crystal  symmetry  theory  result
Na2KSbO4  I-42m, #121  DFT (PBEsol)  C33 33.03 GPa; C44 18.80 GPa; isotropic Poisson ratio (VRH) 0.310; polycrystalline longitudinal sound velocity 4.162 km s⁻¹; polycrystalline shear wave velocity 2.184 km s⁻¹; Debye temperature from elastic constants 286.4 K
Cu2NiPt  P4/mmm, #123  DFT (PBEsol)  C33 262.8 GPa; C44 103.1 GPa; direction-averaged Drude plasma frequency 5.979 eV; Drude plasma frequency for light polarized in the basal plane 6.328 eV; free-carrier plasma energy in the c direction 5.209 eV; orientationally averaged ρλ figure of merit 6.706 10⁻¹⁶ Ω m²
La5YAu4Ag2  I4mm  DFT (PBEsol)  C33 88.81 GPa; C44 21.24 GPa; isotropic Poisson ratio (VRH) 0.375; polycrystalline longitudinal sound velocity 3.154 km s⁻¹; polycrystalline shear wave velocity 1.409 km s⁻¹; Debye temperature from elastic constants 161.1 K
ZnMo4GeC2  P-6m2, #187  DFT (PBEsol)  C33 310.5 GPa; C44 133.1 GPa; isotropic Poisson ratio (VRH) 0.281; polycrystalline longitudinal sound velocity 6.410 km s⁻¹; polycrystalline shear wave velocity 3.539 km s⁻¹; Debye temperature from elastic constants 499.5 K
Al3PtPd2  P4/mmm, #123  HSE06 hybrid DFT  C33 220.3 GPa; C44 87.15 GPa; isotropic Poisson ratio (VRH) 0.363
Zr2GeN  P6_3/mmc, #194  HSE06 hybrid DFT  C33 287.5 GPa; C44 127.1 GPa; isotropic Poisson ratio (VRH) 0.286; polycrystalline longitudinal sound velocity 6.306 km s⁻¹; polycrystalline shear wave velocity 3.450 km s⁻¹; Debye temperature from elastic constants 457.9 K
Zn6CdS7  R3m, #160  PBE0  C33 136.8 GPa; C44 26.83 GPa; isotropic Poisson ratio (VRH) 0.312; polycrystalline longitudinal sound velocity 5.231 km s⁻¹; polycrystalline shear wave velocity 2.737 km s⁻¹; Debye temperature from elastic constants 332.3 K
In2BC2  I4/mmm, #139  DFT (PBEsol)  C33 359.1 GPa; C44 31.12 GPa; isotropic Poisson ratio (VRH) 0.294; polycrystalline longitudinal sound velocity 5.289 km s⁻¹; polycrystalline shear wave velocity 2.858 km s⁻¹; Debye temperature from elastic constants 400.8 K
Cu3Ag2  R-3m, #166  DFT (PBEsol)  C33 199.6 GPa; C44 35.54 GPa; direction-averaged Drude plasma frequency 6.833 eV; Drude plasma frequency for light polarized in the basal plane 7.122 eV; free-carrier plasma energy in the c direction 6.213 eV; orientationally averaged ρλ figure of merit 10.33 10⁻¹⁶ Ω m²
ZrY2C3  I4/mmm, #139  DFT (PBEsol)  C33 301.2 GPa; C44 81.94 GPa; isotropic Poisson ratio (VRH) 0.258; polycrystalline longitudinal sound velocity 6.938 km s⁻¹; polycrystalline shear wave velocity 3.962 km s⁻¹; Debye temperature from elastic constants 535.1 K
AuMo4C2As  P-6m2, #187  DFT (PBEsol)  C33 339.5 GPa; C44 63.67 GPa; isotropic Poisson ratio (VRH) 0.357; polycrystalline longitudinal sound velocity 5.606 km s⁻¹; polycrystalline shear wave velocity 2.645 km s⁻¹; Debye temperature from elastic constants 373.1 K
Cu2Ta3  I4/mmm, #139  DFT (PBEsol)  C33 304.2 GPa; C44 81.64 GPa; direction-averaged Drude plasma frequency 4.790 eV; Drude plasma frequency for light polarized in the basal plane 5.371 eV; orientationally averaged ρλ figure of merit 10.65 10⁻¹⁶ Ω m²; resistivity–mean free path product in the basal plane 8.572 10⁻¹⁶ Ω m²